## ordered Ge0.2Si0.8 [Cm]
DFT-PBE results
lattice constant a: 12.96 Å
lattice constant b: 3.911 Å
lattice constant c: 9.573 Å

## Fe3Ni2 [C2/m]
DFT-PBE results
lattice constant a: 11.68 Å
lattice constant b: 4.034 Å
lattice constant c: 2.464 Å
density: 8.252 g/cm³
mean distance to the nearest neighbour: 2.437 Å
β of the conventional cell: 98.97 °

## In3GaSe2S2 [R3m], +2.4% biaxial strain in the (0001) plane, indexed on the ordered cell
rev-vdW-DF2 results
lattice constant a: 3.994 Å
lattice constant c: 48.05 Å

## ordered Sn0.5Ge0.5O2 [Cmmm]
DFT-PBEsol results
lattice constant a: 6.451 Å
lattice constant b: 6.562 Å
lattice constant c: 3.058 Å
density: 6.551 g/cm³
mean distance to the nearest neighbour: 1.929 Å
shortest distance between two atoms: 1.884 Å

## CuO [P42/mmc], (001) biaxial strain, ε_∥ = +1%
DFT-PBE results
lattice constant a: 2.988 Å
lattice constant c: 5.140 Å

## Cd6S5Se [P3m1]
DFT-r2SCAN results
lattice constant a: 4.191 Å
lattice constant c: 20.47 Å

## ordered Ga0.5Al0.5P [Cm], tin-on-phosphorus substitution (SnP) (site 1 of 6), 8.33% Sn doping
DFT-PBE results
lattice constant a: 20.52 Å
lattice constant b: 3.883 Å
lattice constant c: 6.482 Å
mean distance from the doped site to its 4 nearest neighbours: 2.593 Å
change in volume per atom: 3.132 %

## hexagonal diamond Sn [P63/mmc], substitutional arsenic dopant (AsSn), 2.78% As doping
DFT (LDA) results
lattice constant a: 4.549 Å
lattice constant c: 7.461 Å
mean distance from the doped site to its 4 nearest neighbours: 2.712 Å
change in volume per atom: -0.912 %

## ordered Si0.5Ge0.5 [I212121]
DFT-r2SCAN results
lattice constant a: 5.552 Å
lattice constant b: 5.552 Å
lattice constant c: 11.07 Å

## GeSi2N4 [Pm]
DFT (LDA) results
lattice constant a: 7.718 Å
lattice constant b: 2.952 Å
lattice constant c: 7.725 Å

## HfTa4C5 [C2/m]
DFT-PBEsol results
lattice constant a: 10.49 Å
lattice constant b: 3.161 Å
lattice constant c: 7.747 Å
density: 14.30 g/cm³
mean distance to the nearest neighbour: 2.221 Å
β of the conventional cell: 119.5 °

## LiBeAs [P4/nmm], phosphorus-on-arsenic substitution (PAs), 1/8 substitution
DFT-PBEsol results
lattice constant a: 3.711 Å
lattice constant c: 6.159 Å
mean distance from the doped site to its 4 nearest neighbours: 2.237 Å
change in volume per atom: -1.237 %